Simulation summary

formula	system	functional	remark	result
H-terminated Si(001)-(2×1) under +1.5% in-plane strain	neutral Ge atom on Si's site, 2.44 nm² cell	ωB97M-V//r2SCAN+rVV10	r2SCAN+rVV10 missed its lab check	segregation energy from the ninth atomic layer to the sixth atomic layer (negative if favourable) 0.00 eV
Cl/Si(001)-(2×1)	neutral Ga atom on Si's site, 2.36 nm² cell	rev-vdW-DF2//r2SCAN+rVV10	r2SCAN+rVV10 missed its lab check	segregation energy from the ninth atomic layer to the sixth atomic layer (negative if favourable) -0.01 eV; segregation energy from the ninth atomic layer to the top atomic layer, with that site's Cl gone to the gas as ½ Cl2 (negative if favourable) 1.42 eV
Cl-covered Ge(001)-2×1	neutral Sb atom on Ge's site, 1.28 nm² cell	RPBE//r2SCAN+rVV10	r2SCAN+rVV10 missed its lab check	segregation energy from the ninth atomic layer to the sixth atomic layer (negative if favourable) -0.10 eV; segregation energy from the ninth atomic layer to the top atomic layer, with that site's Cl gone to the gas as ½ Cl2 (negative if favourable) -0.06 eV
clean Si(001)-2×1, strained by −1.5% in its plane	neutral C atom on Si's site, 2.29 nm² cell	r2SCAN+rVV10	this method missed its lab check	segregation energy from the ninth atomic layer to the sixth atomic layer (negative if favourable) -0.06 eV
biaxially strained (−3.0%) clean Si(001)-(2×1)	neutral Sn atom on Si's site, 2.22 nm² cell	r2SCAN+rVV10	this method missed its lab check	segregation energy from the ninth atomic layer to the sixth atomic layer (negative if favourable) -0.03 eV
H-terminated Si(001)-(2×1) under +3.0% in-plane strain	neutral P atom on Si's site, 2.51 nm² cell	rev-vdW-DF2//r2SCAN+rVV10	r2SCAN+rVV10 missed its lab check	segregation energy from the ninth atomic layer to the sixth atomic layer (negative if favourable) -0.02 eV; segregation energy from the ninth atomic layer to the top atomic layer, with that site's H gone to the gas as ½ H2 (negative if favourable) -0.49 eV